{"compound": "pristine p(2×2)-reconstructed Ge(100) with buckled dimers", "system": "surface Ge atom (bonded to 3 Ge, and to N of the adsorbate; 0.5 Å below the adsorbate-free surface's top heavy atom) beside the adsorbed product of the step ZrCp(NMe2)3 → Zr(C5H5)(NMe2)2* + NMe2*, adsorbate coverage of 0.78 per nm²", "method": "PBEsol ΔSCF on r²SCAN+rVV10 geometries", "remark": "its lab check passed, but had no case like this; a 3p hole stands in for the 3d one; the product may have lower forms", "Ge 3d5/2 binding energy (referenced to the vacuum level of the adsorbate-free surface, calibrated to one measured line) [eV]": 34.11, "Ge 3d5/2 relative binding energy (substrate line set to zero) [eV]": 0.29}
{"compound": "hydrogen-passivated Si₀.₅Ge₀.₅(100)-2×1 surface (one H on each dimer atom)", "system": "surface Ge atom (bonded to 2 H and 2 Ge; 0.1 Å above the adsorbate-free surface's top heavy atom) beside reacted tBuOH (split into C4H9O (on Si) and H (on Ge)), adsorbate coverage of 0.82 per nm²", "method": "PBEsol ΔSCF on r²SCAN+rVV10 geometries", "remark": "one random arrangement of the alloy; a 3p hole stands in for the 3d one; other products may be lower", "Ge 3d5/2 binding energy (referenced to the vacuum level of the adsorbate-free surface, calibrated to one measured line) [eV]": 34.02, "Ge 3d5/2 relative binding energy (substrate line set to zero) [eV]": 0.33}